Computed values

[SevenNet-l3i5 (machine-learned potential)] ZrCu₂Ga (P6₃/mmc, #194), Ti_Zr, site fraction 1/8: substitutional energy = 0.47 eV
[HSE06] B₃PN₂ (Cmcm, #63): theoretical band-gap energy = 1.46 eV
[PBEsol] Al₂Rh₂Ni₃Ag (P4̄m2, #115): average volume per atom = 12.7 Å3/atom
[MGGAC] Cu₂AlGaSe₂Te₂ (C2, #5) (remark: doubtful): conduction-band effective mass = 0.20 m₀
[MS1] Hf₄AlP (100) (I422, #97), 16.3 Å thick layer (remark: doubtful: it includes the strain energy of another functional's geometry): surface energy = 2.36 J m⁻²
[r2SCAN] TiPo (101̄0) (P6₃/mmc, #194), 9.7 Å thick layer: mean nearest-neighbour distance = 2.759 Å, film thickness (nucleus to nucleus) = 8.592 Å, minimum interatomic distance = 2.678 Å
[r2SCAN+SOC] TaAl (101̄0) (P6₃/mmc, #194), 12.6 Å thick layer (remark: doubtful: it includes the strain energy of another functional's geometry): surface energy = 2.09 J m⁻²
[HSE06] IrAl₆Si₂ (101̄0) (P6̄2m, #189), 17.3 Å thick layer: theoretical band-gap energy = 0.00 eV
[HSE06] GeTe (germanium telluride), Ge_Te× in a sheet, in the tellurium-rich limit, using a cell of 32 atoms (remark: doubtful: it includes the strain energy of another functional's geometry): formation energy E_f = 1.72 eV
[HSE06] Mo₃PbO₈ (Immm, #71) (remark: doubtful: it includes the strain energy of another functional's geometry): formation energy from the elements = -1.63 eV/atom
[PBEsol] Pb₇S₃Se₄ (C2/m, #12): Hill-averaged shear modulus GH = 30.94 GPa, VRH Young's modulus = 78.38 GPa, Poisson's ratio from the Hill-averaged bulk and shear moduli = 0.267, longitudinal wave speed cL in a polycrystal = 3.461 km/s, aggregate shear-wave velocity VS = 1.953 km/s
[HSE06] Ca6Zn5Sn (Immm), (001) surface, 7.7 Å film: theoretical band-gap energy = 0.00 eV
[rev-vdW-DF2] ordered YTe₀.₅Se₀.₅ (P6₃/mmc, #194), S_Se, site fraction 1/8: average DOS within approximately ±0.4 eV of the Fermi level = 0.360 states/eV per atom
[LDA] ZnGaAlSe₃Te (P1, #1), As_Te, site fraction 1/5 (remark: doubtful: it includes the strain energy of another functional's geometry): substitutional energy = 1.28 eV
[HSE12] SrInP (P4/nmm, #129): average DOS within approximately ±0.2 eV of the Fermi level = 0.148 states/eV per atom
[HSE12s] Sc₂CuGa₂ (P4/mbm, #127): average DOS within approximately ±0.2 eV of the Fermi level = 0.494 states/eV per atom